{"compound": "zinc-blende cadmium telluride", "space_group": "#216", "system": "vanadium substituting for Cd", "method": "r²SCAN+rVV10", "Bader charge of the V atom in charge state +1 [e]": 1.23, "Bader charge of the V atom in charge state 0 [e]": 1.11}
{"compound": "hexagonal La2O3", "space_group": "P-3m1", "system": "vanadium (V, which isn't a vacancy) on La's site", "method": "r2SCAN meta-GGA", "Bader charge of the V atom in charge state +2 [e]": 2.25, "Bader charge of the V atom in charge state +1 [e]": 2.07, "Bader charge of the V atom in charge state 0 [e]": 1.82, "Bader charge of the V atom in charge state -1 [e]": 1.42, "Bader charge of the V atom in charge state -2 [e]": 1.04, "Bader charge of the V atom in charge state -4 [e]": 0.60}
{"compound": "ordered Ge0.25Si0.75", "space_group": "#115", "system": "vanadium substituting for Si, at the 2g position of the ordered alloy, a site surrounded by 2 Si and 2 Ge atoms at 2.38 Å on average", "method": "r2SCAN meta-GGA", "remark": "may be far off, from a poor partition", "Bader charge of the V atom in charge state 0 [e]": 0.97, "Bader charge of the V atom in charge state -1 [e]": 0.97}